First-principles data

Calculations on NaCu4Bi2 (R-3m) with MACE-MPA-0 (machine-learned potential) (remark: doubtful: it relaxed to a cell whose proportions differ from the given one's by over 8%) yield a softest optical mode frequency at q = 0 (negative if unstable) of 37.04 cm^-1.

With PET-OMAD-S (machine-learned potential), we obtain for LT-PtTiGe (+1.6% uniaxial strain along [001]) a softest optical mode frequency at q = 0 (negative if unstable) of 196.1 cm^-1.